Calculated properties

Formula	Case	Functional	Remark	Switchable 2D polarization (half the absolute change in out-of-plane dipole moment per unit area) [pC/m]	Interlayer binding energy (in AbA BcB stacking) [meV/Å²]	Sliding barrier (out of AbA BcB stacking) [meV per unit cell]	Sliding barrier per area (out of AbA BcB stacking) [meV/Å²]	Interlayer slip barrier from AbA CaC stacking [meV per unit cell]	Peak interlayer shear stress (out of AbA BcB stacking) [MPa]
bilayer of WSSe (S-W-Se from the bottom) on MoSSe (S-Mo-Se from the bottom) sliding from AbA BcB to AbA CaC stacking	sites lettered from the bottom, anions in capitals, strained to a common lattice	r2SCAN+rVV10	not checked against measurements	0.455	21.62	16.52	1.821	11.93	475